When AlTaTiW [P4mm] is calculated with PET-OMAD-S (machine-learned potential), the formation energy is -0.23 eV/atom.
We ran LDA on NbSe4Y [I41/a] and found that its formation energy is -0.97 eV/atom.
We ran MACE-MPA-0 (machine-learned potential) on Au2CuSc3 [P4/mmm] and found that its formation energy is -0.63 eV/atom.
When CdMg5SSe5 [P31m] is calculated with PBEsol, the formation energy is -1.13 eV/atom.
We ran MACE-MPA-0 (machine-learned potential) on Ag5La4Pd2 [P2/m] and found that its formation energy is -0.45 eV/atom.
We ran r²SCAN on Al4CoRuSc3 [P-6] and found that its formation energy is -0.56 eV/atom.
When AgCaMg5Sr [Pm] is calculated with LAK (remark: doubtful: it includes the strain energy of another functional's geometry), the formation energy is -0.05 eV/atom.
When Fe5GaNi6 [C2/m] is calculated with PBEsol, the formation energy is -0.11 eV/atom.
When CdO [Pm-3n] is calculated with LDA (remark: doubtful: it includes the strain energy of another functional's geometry), the formation energy is -1.06 eV/atom. In experiments on CdO (cubic, Fm-3m), the formation enthalpy is -60.86 kcal/mol, or -1.32 eV/atom (298 K).
When Cl6KMn2Rb [Cmmm] is calculated with PBEsol, the formation energy is -1.45 eV/atom.
We ran LDA on AlGa2InSe6 [C2/c] (remark: doubtful: it includes the strain energy of another functional's geometry) and found that its formation energy is -0.59 eV/atom.
We ran vdW-DF2 on Ag2La3Zn [P4/mmm] (remark: doubtful: it includes the strain energy of another functional's geometry) and found that its formation energy is -0.36 eV/atom.
We ran PBEsol on Ag2GeHgSTe3 [P1] and found that its formation energy is -0.10 eV/atom.
When La2Pd2In [P4/mbm] is calculated with r²SCAN, the formation energy is -0.90 eV/atom.
When Co3RuTa2 [R-3m] is calculated with OFR2 (remark: doubtful: it includes the strain energy of another functional's geometry), the formation energy is -0.18 eV/atom.
We ran MACE-MPA-0+D3(BJ) (machine-learned potential) on Mg3CdHgSeTe4 [Cm] and found that its formation energy is -0.62 eV/atom.
We ran r²SCAN on CsHg2Te4Tl [I222] and found that its formation energy is -0.44 eV/atom.
We ran PBEsol on Al5As2PSb2 [Cm] and found that its formation energy is -0.30 eV/atom.
When Al4CrHf [Pmma] is calculated with r²SCAN, the formation energy is -0.11 eV/atom.
We ran PBEsol on Al2Mo2Ti [P4/mbm] and found that its formation energy is -0.20 eV/atom.
When Rh9W2Zn [P4/mmm] is calculated with r²SCAN+SOC, the formation energy is -0.25 eV/atom.
We ran HSE06 on AuPt2Te3 [P-3m1] (remark: doubtful: it includes the strain energy of another functional's geometry) and found that its formation energy is -0.35 eV/atom.
We ran vdW-DF-C09 on CuTe8Ti4 [F-43m] (remark: doubtful: it includes the strain energy of another functional's geometry) and found that its formation energy is -0.58 eV/atom.
When Al2Ge3NiRu4 [Cm] is calculated with HSE06, the formation energy is -0.57 eV/atom.
When Al4Cd3Ga4LiTi4 [Fmm2] is calculated with HSE06, the formation energy is -0.27 eV/atom.
When Al2PZr6 [P-62m] is calculated with AM05 (remark: doubtful: it includes the strain energy of another functional's geometry), the formation energy is -0.63 eV/atom.
We ran PBEsol on BaGa2Ge2 [P-3m1] and found that its formation energy is -0.35 eV/atom.
We ran PBEsol on Ca2Se4Si [Cmmm] and found that its formation energy is -1.19 eV/atom.
We ran BEEF-vdW on Na6CrFeSi2C2O14 [Pm] (remark: not the ground state; doubtful: it includes the strain energy of another functional's geometry) and found that its formation energy is -2.03 eV/atom.
When CuGaO4Sn2 [C2/m] is calculated with PBEsol, the formation energy is -1.29 eV/atom.
We ran WC on NbSbTiZr [I4/mmm] (remark: doubtful: it includes the strain energy of another functional's geometry) and found that its formation energy is -0.38 eV/atom.
We ran LDA on BaGa [I4/mmm] (remark: doubtful: it includes the strain energy of another functional's geometry) and found that its formation energy is -0.46 eV/atom.